DFT results

Calculations on TaRu3O8 (space group No. 148) with PBEsol+DMFT yield a calculated band gap of 0.00 eV.

Calculations on Ga2Sb2Se3Te3 (space group Imm2) with r2SCAN meta-GGA yield a ρ of 6.254 g/cm³, a mean distance to the closest neighbouring atom of 2.808 Å, a lattice constant a of 3.985 Å, a lattice parameter b of 5.995 Å, a unit cell dimension c of 22.28 Å and a mean distance d_avg of the 6 nearest atoms from the Ga site of 2.865 Å.

Calculations on MnPd2Al4 (space group No. 166) (using the MnNi2Al4 cell parameters) with PBEsol+DMFT yield a calculated band gap of 0.00 eV.

Calculations on Ba2MgB2O6 (space group No. 166) with TPSS yield a hole effective mass m_h* harmonically averaged over directions of 1.295 m0.

With HSE06 hybrid DFT, we obtain for Ti3Pt2NiSi3 (space group P3m1) (+2% uniaxial strain along [11-20], other dimensions held) a calculated minimum direct band gap of 1.783 eV.

Calculations on Ag2ScAlSTe3 (space group No. 1) with MACE-MPA-0 (machine-learned potential) yield a frequency of the lowest Γ-point optical mode (negative values denote imaginary frequencies) of 24.18 cm-1.

With HSE06 hybrid DFT, we obtain for Pb3CdTe4 (space group No. 166) a calculated minimum direct band gap of 1.195 eV and a hole effective mass m_h* harmonically averaged over directions of 0.242 m0.

With r2SCAN+rVV10, we obtain for MoReS4 (space group No. 187) (at p = 0.5 GPa) a DOS within ~0.2 eV of E_F of 0.426 states/eV per atom, a spin polarisation near the Fermi level of 56.75 % and a maximum atom-resolved spin moment of 0.743 μB.

Calculations on KLi2LaBi2 (space group P-3m1) with DFT (PBEsol) yield a hole effective mass m_h* harmonically averaged over directions of 0.441 m0, a G_VRH of 19.50 GPa, a VRH-averaged elastic modulus E of 45.46 GPa, an elastic stiffness coefficient c11 of 65.27 GPa and an elastic stiffness coefficient c12 of 4.32 GPa.

With HSEsol, we obtain for URuB4 (space group Cmmm) (+1% uniaxial strain along [001]) a calculated band gap of 0.00 eV.

With rev-vdW-DF2, we obtain for CeRuBiO (space group P4/nmm) a magnetization M of 0.22 μB/atom.

With PET-OMat-S (machine-learned potential), we obtain for K2SrCd2Te4 (space group C2/m) an average volume per atom of 37.7 A^3/atom.

Calculations on WSiSe (space group No. 129) with r2SCAN+rVV10 yield a ρ of 9.212 g/cm³, a mean distance to the closest neighbouring atom of 2.528 Å, a lattice constant a of 3.337 Å, a unit cell dimension c of 9.419 Å and a mean distance d_avg of the 8 nearest atoms from the W site of 2.612 Å.

With r2SCAN meta-GGA, we obtain for CuZr2Sb3 (space group No. 115) a DOS within ~0.2 eV of E_F of 0.496 states/eV per atom, a G_VRH of 48.90 GPa, a VRH-averaged elastic modulus E of 125.7 GPa, an elastic stiffness coefficient c11 of 156.3 GPa, an elastic stiffness coefficient c12 of 70.34 GPa and an elastic stiffness coefficient c13 of 65.09 GPa.

With optB88-vdW, we obtain for SrMg2Au2Al2 (space group No. 166) an average volume per atom of 22.5 A^3/atom.

Calculations on Pb2SeS3 (space group Fmm2) with r2SCAN meta-GGA yield an average volume per atom of 24.7 A^3/atom.

With HSE06+D3, we obtain for ordered Sn0.8Si0.2S0.8Se1.2 (space group No. 156) a calculated band gap of 0.94 eV.

With N12-SX, we obtain for Cd3STe2 (space group Imm2) a calculated minimum direct band gap of 1.423 eV.

Calculations on Ba5As2OSe (space group No. 123) with DFT (PBEsol) yield a formation energy of -1.62 eV atom⁻¹.

With r2SCAN meta-GGA, we obtain for Y3MoO6 (space group No. 148) (biaxially strained by +3% in the (10-10) plane, cell otherwise fixed) (remark: doubtful: a missing or small moment may come from starting with too little spin, or none) an E(ε) − E(0) of 16.48 meV atom⁻¹ and a mean in-plane normal stress in the tension-positive convention of 6.811 GPa.

With DFT (PBEsol), we obtain for MnZnF4 (space group No. 1) (remark: not the ground state) a formation energy of -2.26 eV atom⁻¹.

Calculations on CoNi5 (space group No. 123) (biaxially strained by +1% in the (001) plane) with HSE03 yield a calculated band gap of 0.00 eV.

Calculations on Ti5Al2C3 MAX phase (uniaxially strained by -1% along [11-20]) with DFT (PBEsol) yield a DOS within ~0.2 eV of E_F of 0.334 states/eV per atom, an E(ε) − E(0) of 1.309 meV atom⁻¹ and a uniaxial stress (tension positive) of -3.285 GPa.

Calculations on AuAlGeSe4 (space group I-4) (on the lattice of AuAlSiSe4) with HSE06 hybrid DFT yield a mean distance to the closest neighbouring atom of 2.408 Å and a mean distance d_avg of the 4 nearest atoms from the Ge site of 2.371 Å.

Calculations on InSiO (space group No. 166) with DFT (PBEsol) yield a ρ of 5.516 g/cm³, a mean distance to the closest neighbouring atom of 2.246 Å, a lattice constant a of 3.715 Å, a unit cell dimension c of 24.01 Å and a mean distance d_avg of the 4 nearest atoms from the In site of 2.218 Å.

With rev-vdW-DF2, we obtain for W2SSe2Te (space group P3m1) (+0.8% biaxial strain in the (0001) plane) an E(ε) − E(0) of 1.526 meV atom⁻¹ and a mean in-plane normal stress in the tension-positive convention of 1.688 GPa.

Calculations on SbBiTe3 (space group No. 12) with r2SCAN+D3(BJ) yield a ρ of 6.935 g/cm³, a mean distance to the closest neighbouring atom of 2.968 Å, a lattice constant a of 15.26 Å, a lattice parameter b of 4.312 Å, a unit cell dimension c of 10.43 Å and a conventional-cell β of 94.94 °.

Calculations on ordered Hf0.6Ti0.4Se1.8Te0.2 (space group No. 156) with HSE06 hybrid DFT yield a DOS within ~0.4 eV of E_F of 0.158 states/eV per atom.

Calculations on Mo2ZnO4 (space group No. 227) (uniaxially strained by +0.75% along [110]) with r2SCAN meta-GGA yield a ρ of 6.856 g/cm³, a mean distance to the closest neighbouring atom of 1.949 Å, a minimum first-shell coordination distance d_min of O of 1.881 Å, a longest O–neighbour distance in the first coordination sphere of 2.116 Å and an average lateral strain of -0.330 %.

With DFT (PBEsol), we obtain for Zr4Mo7Ge6 (space group No. 229) (using the Zr4Co7Ge6 cell parameters) a DOS within ~0.4 eV of E_F of 0.725 states/eV per atom.

With r2SCAN meta-GGA, we obtain for PdCoNi2Ge2 (space group No. 187) a lattice constant a of 4.093 Å, a unit cell dimension c of 5.146 Å, a ρ of 9.520 g/cm³ and a mean distance to the closest neighbouring atom of 2.403 Å.

With r2SCAN meta-GGA, we obtain for ordered AuInS1.5Te0.5 (space group No. 5) (remark: without LO-TO splitting) a highest phonon wavenumber at q = 0 (without LO–TO splitting) of 335 cm-1.